Simulation summary

According to revTPSS, AgSc2AsSe2 [I-4m2] (+3% uniaxial strain along [100], other dimensions held) has a theoretical smallest direct gap of 1.559 eV. At the WC level, α′-InAg3 [Pm-3m] (ε_[111] = +0.5%, uniaxial) (remark: doubtful: the k-mesh, or the interpolation on it, may be too coarse) shows a lowest optical phonon at the zone centre (negative if imaginary) of 100.8 cm⁻¹. According to r2SCAN, monoclinic Sn5GeSiC [Pm] has a density of states within about 0.4 eV of the Fermi level of 0.236 states/eV per atom. According to vdW-DF-cx, tetragonal RhWZr2 [P4/mmm] has a density of states within about 0.2 eV of the Fermi level of 0.687 states/eV per atom and a mean Fermi velocity of 3.741 10⁵ m/s.